* K2AlGaSe4 in C2: HSE06 hybrid DFT mean electron mass 0.28 electron masses
* SnMgSi2O6 in #146, 2D sheet, 3 layers: r2SCAN+D3(BJ) mean electron mass 1.18 electron masses
* ordered Sr0.5Ca0.5I2 in #10, 2D sheet, 2 layers: HISS+SOC (remark: doubtful) mean electron mass 0.49 electron masses
* BiSb3P4S4 in #1: r2SCAN+rVV10 mean electron mass 0.32 electron masses
* CdAg2SiS3Te in #8: rev-vdW-DF2 mean electron mass 0.14 electron masses
* ordered Sn0.5Ge0.5Se0.375S0.125Te0.5 in #8: r2SCAN+rVV10 (remark: doubtful) mean electron mass 0.24 electron masses
* Zn2Be2MgS5 in #160: r2SCAN+D3(BJ) (remark: doubtful) mean electron mass 0.43 electron masses
* ordered BeSiAs0.5P1.5 in #6: HSE06 hybrid DFT mean electron mass 0.34 electron masses
* ZnBaSe2 in #84: EV93 mean electron mass 0.37 electron masses
* ordered Al2S2Te0.5Se0.5 in #8: TASK mean electron mass 0.74 electron masses
* Hf4TeSe3H4I4 in #160: r2SCAN+D3(BJ) mean electron mass 0.65 electron masses
* ordered Mg0.5Hg0.5Te in #156: DFT (PBEsol) mean electron mass 0.04 electron masses
* lanthanum lutetium oxide (LaLuO3) in #194: TM mean electron mass 0.43 electron masses
* AlGaMgSe2STe in #1: mBJ (remark: doubtful) mean electron mass 0.33 electron masses
* scandium oxide chloride (ScOCl) in #59, 2D sheet, 2 layers: r2SCAN+D3(BJ) mean electron mass 1.25 electron masses
* In2Zn2O5 in #160: N12 mean electron mass 0.19 electron masses
* CdPb2S3 in #44: DFT-LDA mean electron mass 0.23 electron masses
* Sn3MgO4 in #12: HSEsol (remark: doubtful) mean electron mass 0.66 electron masses
* In2Rb2As2O in #12: mTASK mean electron mass 0.36 electron masses
* Na3LiAu4Br8 in R-3m: r2SCAN meta-GGA mean electron mass 0.44 electron masses
* SnZnTl2S4 in #5: r2SCAN meta-GGA (remark: doubtful) mean electron mass 0.57 electron masses
* CdScCsBr6 in #149: r2SCAN meta-GGA (remark: doubtful) mean electron mass 1.42 electron masses
* 2H-tungsten(IV) selenide: GFN1-xTB (tight binding) (remark: doubtful) mean electron mass 0.71 electron masses
* ordered MoS0.5SeTe0.5 in #8, 2D sheet, 4 layers: rVV10 (remark: doubtful) mean electron mass 0.61 electron masses